First-principles data

When Ru substituting for Al at the metastable form of the coincidence interface of RuAl(110) with O-terminated α-quartz SiO2(0001) (one antisite atom per 1.26 nm², matched at 10:6 surface cells, rotated by 0°, SiO2 strained by 1.1% and -1%) is calculated with GGA-PBEsol (remark: not checked against measurements; an idealized interface, with no sites tried inside the SiO2; the partner has distorted; the clean interface may be only metastable; the interface was relaxed in a higher electronic state), the min E_seg vs. substitutional solute in bulk RuAl (E_seg < 0: segregation favored) is -0.82 eV.
When a Zn atom (bonded to 4 O; 3.66 Å from the defect) at interstitial H (charge -1; as H on metal; nearest metals In at 1.7 Å, In at 3.1 Å, In at 3.3 Å, Ga at 3.6 Å and Zn at 3.7 Å) in amorphous In-Ga-Zn-O (In:Ga:Zn = 3:1:2) is calculated with HSE06 on r2SCAN geometries (remark: such values missed their lab check; a learned potential made the glass; usually not the lowest form at this charge), the ⁶⁷Zn NQCC (C_Q) is 28.1 MHz.
When Al-Sb bond breaking by HF(aq) in AlSb modeled as an Al(OH)2(H2O)-SbH2 cluster (3 further explicit waters, etchant at 1 mol/L, a path on which the metal first binds the new group) is calculated with ωB97M-V/C-PCM//B3LYP-D4 (remark: this method missed its lab check; the metal has fewer neighbors than in many solids, so may react far more easily than its film; the metal may hold too few waters; ωB97M-V's barriers on metals are below measured ones), the activation free energy at 25 °C (largest rise from the reactants or any earlier minimum) is 41.9 kJ mol⁻¹ and the base-10 logarithm of the per-bond Eyring rate in s⁻¹ at 25 °C and an etchant concentration of 1 mol L⁻¹ is 5.4.
We ran optB88-vdW//rev-vdW-DF2 on the reaction Ir(CH3CH(CH2)CH3)F5* → IrF5* + CH3CH(CH2)CH3* on Al/Ir-terminated IrAl(110) (remark: this method puts whole depositions too far uphill; a bond is so stretched that an adsorbate may be little more than its pieces) and found that its reaction energy relative to isolated adsorbed species, without coadsorbate interactions is -0.38 eV.
When wurtzite AlN with Li on 2.08% of the cation sites and Si on 4.17% of the cation sites (stress-free, one quasi-random Al45Si2LiN48 cell) is calculated with r2SCAN+rVV10, the volume per cation site is 20.65 Å^3, the c/a ratio is 1.602 and the average internal structural parameter u is 0.3818.
We ran CCSD(T) with measured sublimation enthalpies on the reaction Ru(Me-amd)2(CO)2(g) + 2/5 (CH3)3CNH2(g) → Ru(s) + 16/5 CH3NHCHCH2(g) + 2 CO(g) + 3/5 N2(g) (Me-amd: N,N'-dimethylacetamidinate) and found that its ΔHr at 298 K is 2.84 eV.
We ran r²SCAN on an O atom (neighbours Ga at 1.90 Å (which has 3 O), Zn at 1.97 Å (4 O), In at 2.14 Å (5 O); 1.94 Å from the defect) at an O vacancy holding one H (charge -1; as H on metal; the missing O was bonded to 3 Ga; nearest metals Ga at 1.9 Å, Ga at 2.4 Å, Ga at 2.5 Å, Ga at 2.7 Å and Zn at 3.4 Å) in non-crystalline InGaZnO4 formed by cooling at 3 kelvin per picosecond (remark: not checked against measurements; a learned potential made the glass; it may ionize in a larger cell; metals trap two of the electrons, and in HSE06 such forms are almost never as stable as charge +1; without the cell's charged background, about 0.2 eV higher per unit of positive charge; with the core hole its sign may differ) and found that its initial-state O 1s core-level shift (CLS) from the mean O binding energy in the defect-free film is -0.46 eV and its initial-state O 1s core-level shift (CLS) from the same atom's binding energy in the pristine structure is -0.64 eV.
When *CH2NH2 → *CHNH2 + *H over Mo(110) is calculated with RPBE//rev-vdW-DF2, the energy barrier for the surface reaction from the adsorbed initial state is 0.65 eV.